DFT results

DFT (r2SCAN) run on trigonal Ca1 Cl6 Gd4 K1 O5 Y1 (space group P3, No. 143) (remark: the magnetic order is undecided) finished: magnetic moment = 0.00 μB/atom
DFT (r2SCAN) run on monoclinic In1 O3 Ru1 (space group P2/c, No. 13) finished: magnetic moment = 0.00 μB/atom
DFT (r2SCAN) run on rhombohedral Ba2 Fe1 Mn1 O12 Sr2 Ta1 W1 (space group R3, No. 146) finished: magnetic moment = 0.00 μB/atom
r2SCAN+rVV10 run on hexagonal B1 H3 Mg3 O6 (space group P-6m2, No. 187) finished: magnetic moment = 0.00 μB/atom
r2SCAN+rVV10 run on PdGaS3 (space group R-3m) finished: magnetic moment = 0.00 μB/atom
DFT (r2SCAN) run on monoclinic Bi1 O4 Y1 (space group P21/c, No. 14) finished: magnetic moment = 0.00 μB/atom